Computed values

We ran HSE on the (100) surface of RuB2 (Pmmn) (18.5 Å film) (remark: doubtful: it includes the strain energy of another functional's geometry) and found that its surface energy per unit area is 2.8 J/m^2. We ran GGA-PBEsol on the (001) face of perovskite GdTiO3 (8.0 Å thick) and found that its surface energy per unit area is 1.4 J/m^2. When the (001) face of Y3Cu2Zn4 (C2/m) (15.1 Å thick) is calculated with GGA-PBEsol, the surface energy per unit area is 1.1 J/m^2. We ran GGA-PBEsol on the (100) face of MnGaAl2 (I4/mmm) (7.5 Å thick) and found that its surface energy per unit area is 1.5 J/m^2. When the (010) face of Pb5SSe3Te (Cm) (6.5 Å thick) is calculated with PET-OMAD-S (machine-learned potential), the surface energy per unit area is 0.5 J/m^2. When the (10-10) surface of Ni6Ge2Si (P-62m) (16.7 Å film) is calculated with r²SCAN (remark: doubtful: it includes the strain energy of another functional's geometry), the surface energy per unit area is 1.9 J/m^2. When the (11-20) face of Ba2AuCu (R3m) (4.5 Å thick) is calculated with GGA-PBEsol, the surface energy per unit area is 0.6 J/m^2. We ran HSE on the (110) face of Sc2PtPd (Fm-3m) (6.9 Å thick) (remark: doubtful: it includes the strain energy of another functional's geometry) and found that its surface energy per unit area is 1.3 J/m^2. We ran HSEsol on the (110) face of ZrAu2Al (Fm-3m) (4.6 Å thick) (remark: doubtful: it includes the strain energy of another functional's geometry) and found that its surface energy per unit area is 1.5 J/m^2. We ran HSE on the (100) surface of FrK2NbO4 (I-42m) (6.5 Å film) and found that its surface energy per unit area is 0.3 J/m^2. When the (10-10) face of Sc6RuGe2 (P-62m) (6.2 Å thick) is calculated with GGA-PBEsol, the surface energy per unit area is 1.4 J/m^2. When the (100) face of LaAg2Si2 (I4/mmm) (4.3 Å thick) is calculated with r²SCAN+D3(BJ)+SOC, the surface energy per unit area is 1.6 J/m^2. When the (11-20) face of Ca2Cu2PAs (P-6m2) (6.1 Å thick) is calculated with HSE (remark: doubtful: it includes the strain energy of another functional's geometry), the surface energy per unit area is 1.1 J/m^2. When the (11-20) surface of Sc2InSe (P63/mmc) (5.4 Å film) is calculated with GGA-PBEsol, the surface energy per unit area is 1.0 J/m^2. When the (010) surface of CsZnAs (C2/m) (4.2 Å film) is calculated with r²SCAN+SOC (remark: doubtful: it includes the strain energy of another functional's geometry), the surface energy per unit area is 0.5 J/m^2. We ran r²SCAN on the (100) face of SrCoSi (P4/nmm) (3.9 Å thick) and found that its surface energy per unit area is 1.2 J/m^2. When the (11-20) surface of Mg2YAs2 (P-3m1) (10.7 Å film) is calculated with BEEF-vdW (remark: doubtful: it includes the strain energy of another functional's geometry), the surface energy per unit area is 0.8 J/m^2. When the (100) face of lutetium scandate (LuScO3) (Pnma) (8.4 Å thick) is calculated with SevenNet-l3i5 (machine-learned potential), the surface energy per unit area is 1.2 J/m^2. When the (100) face of Al2MoO6 (P42/mnm) (4.5 Å thick) is calculated with MACE-MPA-0+D3(BJ) (machine-learned potential), the surface energy per unit area is 1.3 J/m^2. When the (100) face of Hf2TaSi2 (P4/mbm) (16.9 Å thick) is calculated with r²SCAN+rVV10, the surface energy per unit area is 3.1 J/m^2. When the (100) face of Rb2CuAuCl2Br4 (I4/mmm) (14.8 Å thick) is calculated with r²SCAN+SOC (remark: doubtful: it includes the strain energy of another functional's geometry), the surface energy per unit area is 0.1 J/m^2. When the (110) face of Mg3Zn2In (P4/mmm) (4.6 Å thick) is calculated with LDA (VWN) (remark: doubtful: it includes the strain energy of another functional's geometry), the surface energy per unit area is 0.8 J/m^2. When the (10-11) face of Mg2ScPd2 (P-3m1) (12.7 Å thick) is calculated with rev-vdW-DF2 (remark: doubtful: it includes the strain energy of another functional's geometry), the surface energy per unit area is 1.2 J/m^2. We ran r²SCAN on the (10-10) face of cesium hexafluoroplatinate(IV) (Cs2PtF6) (P-3m1) (10.7 Å thick) and found that its surface energy per unit area is 0.2 J/m^2. When the (11-20) face of InGaTe (P3m1) (10.4 Å thick) is calculated with r²SCAN, the surface energy per unit area is 0.3 J/m^2. We ran r²SCAN on the (11-20) face of CsNaCd2Sb2 (P-3m1) (12.1 Å thick) and found that its surface energy per unit area is 0.3 J/m^2. When the (11-20) face of BaCaAg2Zn2 (P-3m1) (9.3 Å thick) is calculated with GAM (remark: doubtful: it includes the strain energy of another functional's geometry), the surface energy per unit area is 0.6 J/m^2. We ran r²SCAN on the (100) face of TaNi5 (C2/m) (15.2 Å thick) and found that its surface energy per unit area is 2.6 J/m^2. When the (100) face of PdCuIn4 (I422) (9.9 Å thick) is calculated with GGA-PBEsol, the surface energy per unit area is 0.9 J/m^2. We ran HSE on the (110) face of TaMo2Si6 (C2/m) (8.5 Å thick) (remark: doubtful: it includes the strain energy of another functional's geometry) and found that its surface energy per unit area is 2.4 J/m^2. When the (100) face of TiNi3Al4 (I4/mmm) (7.7 Å thick) is calculated with MEAM (force field), the surface energy per unit area is 1.6 J/m^2. When the (001) face of TaTi2O6 (P42/mnm) (4.5 Å thick) is calculated with r²SCAN, the surface energy per unit area is 1.7 J/m^2.